First-principles data

PbAc4Te3 [I4/mmm] / r²SCAN+rVV10 / ρ_calc: 8.16 g cm⁻³ / E_hull (compound itself excluded from the hull): -8 meV per atom / cohesion energy: 4.84 eV per atom / total density of states (TDOS) at E_F: 0.40 per eV per atom
hexagonal CaTa3S6 [P63/mcm] / r2SCAN / ρ_calc: 6.20 g cm⁻³ / E_hull (compound itself excluded from the hull): -33 meV per atom / cohesion energy: 5.91 eV per atom / total density of states (TDOS) at E_F: 0.34 per eV per atom
monoclinic Ta7S12 [C2/m] / r²SCAN+rVV10 / ρ_calc: 7.78 g cm⁻³ / E_hull (compound itself excluded from the hull): 17 meV per atom / cohesion energy: 6.26 eV per atom / total density of states (TDOS) at E_F: 0.39 per eV per atom
cubic Ni7GeSi16 [Fm-3m] / r2SCAN / ρ_calc: 4.73 g cm⁻³ / E_hull (compound itself excluded from the hull): 133 meV per atom / cohesion energy: 4.80 eV per atom / total density of states (TDOS) at E_F: 0.27 per eV per atom
rhombohedral Ni16AlSn15O48 [R3] / r²SCAN+U / ρ_calc: 6.62 g cm⁻³ / E_hull (compound itself excluded from the hull): 66 meV per atom
As4Se3S3 [Pmc21] / r²SCAN+rVV10 / ρ_calc: 4.55 g cm⁻³ / E_hull (compound itself excluded from the hull): 59 meV per atom / cohesion energy: 3.06 eV per atom; vs lab value: As4Se3S3 (amorphous): density 3.92 g/cm³
monoclinic CaVSiO5 [P21/c] / r²SCAN+U / ρ_calc: 3.66 g cm⁻³ / E_hull (compound itself excluded from the hull): -7 meV per atom
orthorhombic SrPrInO4 [P212121] / HSE06 / ρ_calc: 6.26 g cm⁻³ / E_hull (compound itself excluded from the hull): 32 meV per atom
monoclinic BaSeO3 [P21/m] / r2SCAN / ρ_calc: 5.02 g cm⁻³ / E_hull (compound itself excluded from the hull): -139 meV per atom / cohesion energy: 4.68 eV per atom
PrZr6Sb7O24 [P1] / r2SCAN / ρ_calc: 5.57 g cm⁻³ / E_hull (compound itself excluded from the hull): 110 meV per atom
Sr5ZnNb36O96 [C2] / r2SCAN / ρ_calc: 5.02 g cm⁻³ / E_hull (compound itself excluded from the hull): 26 meV per atom / cohesion energy: 6.66 eV per atom
orthorhombic Zr2Ga3 [Fdd2] / PBEsol / ρ_calc: 7.41 g cm⁻³ / E_hull (compound itself excluded from the hull): -5 meV per atom / total density of states (TDOS) at E_F: 0.50 per eV per atom